DFT results

WCu5 in R32, rhombohedral / vdW-DF-cx (remark: doubtful: the cells may be in different spin or electronic states, so their differences needn't come from the stated change) / density of states within about 0.2 eV of the Fermi level: 0.908 states/eV per atom
In2GaAlAs3P in Cm, monoclinic / vdW-DF / formation energy: -0.37 eV/atom
AlB2-type MnB2 / RPA@PBEsol (remark: doubtful: it includes the strain energy of another functional's geometry) / formation energy: -0.30 eV/atom; vs measured: formation enthalpy = -94.1 kJ/mol, or -0.325 eV/atom (hexagonal, 298.15 K)
KNaCd2As2 in P4mm, tetragonal / PBEsol / volume: 25.3 Å³/atom